Simulation summary

| crystal | space group | case | method | formation energy from the elements [eV per atom] | experiment |
|---|---|---|---|---|---|
| NaGeVO5 | C2/c, no. 15 | - | r2SCAN meta-GGA | -2.21 | - |
| barium iron titanium oxide (BaFe3Ti4O12) | Im-3, no. 204 | - | r2SCAN+U | -2.73 | - |
| cesium strontium iodide (CsSrI3) | R-3, no. 148 | - | HSE06 hybrid DFT | -1.83 | - |
| TaOsIrBe | F-43m | - | r2SCAN meta-GGA | -0.51 | - |
| NaLiScF5 | Cmc21 | - | r2SCAN meta-GGA | -3.64 | - |
| Tl3AsO3 | P63, no. 173 | - | HSE06 hybrid DFT | -0.87 | - |
| CsScBr3 | P63/mmc | - | r2SCAN+rVV10 | -1.92 | - |
| Ba2CuTeO6 | I4/mmm, no. 139 | - | r2SCAN meta-GGA | -2.00 | - |
| manganese monosulfide (MnS) | P4/nmm, no. 129 | - | GGA-PBE | -0.65 | MnS (α (alabandite), Fm-3m): formation enthalpy = -205 kJ/mol, or -1.0624 eV/atom (298.15 K) |
| cesium thallium iodide (CsTlI2) | P4/mmm, no. 123 | - | GGA-PBE | -1.07 | - |
| BaMnO2 | P41212 | - | r2SCAN meta-GGA | -2.30 | - |
| Ba3Ta6Si4O26 | P-62m | - | r2SCAN meta-GGA | -3.23 | - |
| Ga3V(OH)12 | P1, no. 1 | - | r2SCAN+rVV10 | -1.50 | - |
| sodium barium zirconium oxide (Na2Ba2ZrO5) | P4/mmm, no. 123 | - | r2SCAN meta-GGA | -2.68 | - |
| rubidium zinc antimonide (RbZn2Sb2) | I4/mmm, no. 139 | - | r2SCAN+rVV10 | -0.33 | - |
| Cr2SbO6 | P-31c, no. 163 | - | r2SCAN meta-GGA | -1.91 | - |
| Ca3RhO6 | R-3c | - | r2SCAN meta-GGA | -2.22 | - |
| lead mercury fluoride (PbHgF3) | C2/m, no. 12 | - | HSE06 hybrid DFT | -1.90 | - |
| intermetallic La3Eu2Pb3 | P63/mcm, no. 193 | - | r2SCAN meta-GGA | -0.75 | - |
| cesium bismuth fluoride (CsBi2F7) | Fd-3m, no. 227 | ISPIN = 1 | r2SCAN meta-GGA | -2.68 | - |
| protactinium osmium selenide (PaOsSe4) | P2/m, no. 10 | - | r2SCAN+rVV10 | -0.83 | - |
| HgReCl6 | C2 | - | r2SCAN+rVV10 | -0.89 | - |
| holmium rhodium copper silicide (HoRhCuSi2) | P4/nmm, no. 129 | - | r2SCAN meta-GGA | -0.91 | - |
| intermetallic LaIrSn | P-62m, no. 189 | - | r2SCAN meta-GGA | -0.88 | - |
| Sm2O3 | P-3m1 | - | r2SCAN meta-GGA | -3.71 | Sm2O3 (phase not stated): formation enthalpy = -1817 kJ/mol, or -3.7664 eV/atom (298 K) |
| ordered Mg0.25Zn0.75Te | P-4m2, no. 115 | - | r2SCAN+rVV10 | -0.65 | - |
| BaFe2Se4 | Cccm | - | r2SCAN meta-GGA | -1.03 | - |
| macedonite (lead titanium oxide) | - | - | r2SCAN meta-GGA | -2.54 | formation enthalpy = -1198.7 kJ/mol (macedonite, 298.15 K) |
| manganese sulphate (MnSO4) | I-4, no. 82 | - | r2SCAN+U | -1.78 | MnSO4 (orthorhombic, Cmcm): formation enthalpy = -1065.2 kJ/mol |
| calcium iron tantalum oxide (Ca2FeTaO6) | Fm-3m, no. 225 | - | r2SCAN+U | -2.92 | - |
| intermetallic HfCu2Ga5 | I4/mmm, no. 139 | - | r2SCAN meta-GGA | -0.19 | - |
| cesium silver gallium bromide (Cs2AgGaBr6) | P4/mmm, no. 123 | - | HSEsol | -1.25 | - |